DFT results

compound, case, theory, remark, "O-vacancy filling reaction energy vs. ½F₂ (q_empty = 0, q_filled = +1, EF at CBM, favorable below zero) [eV]"
F on O's site in amorphous In-Ga oxide (In:Ga = 1:5), "at an O site originally bonded to Ga at 1.84 Å, Ga at 1.87 Å, In at 2.09 Å", DFT (r2SCAN), a learned potential made the glass; not checked against measurements; one site in one model; includes a lasting rearrangement of the glass, -4.99